DD-r²SCAN run on monoclinic HfO2, Re-for-Hf substitution (ReHf), overall spin moment 3 μB when the defect charge is 0, 2 μB when it is -1 (remark: the host also self-traps holes; such values missed their lab check) finished: classical (Franck-Condon) emission energy for radiative hole capture at charge -1 = 4.27 eV, vertical absorption energy for exciting a valence band electron to the defect at charge 0 = 6.01 eV
DD-r²SCAN run on beta-Si3N4, Rh interstitial (Rh_i), overall spin moment 2 μB when the defect charge is +1, 1 μB when it is 0 (remark: such values missed their lab check) finished: classical (Franck-Condon) emission energy for radiative electron capture at charge +1 = 2.23 eV, vertical photoionization energy for electron emission from charge state 0 = 4.21 eV, classical (Franck-Condon) emission energy for radiative hole capture at charge 0 = 2.74 eV, vertical absorption energy for exciting a valence band electron to the defect at charge +1 = 4.72 eV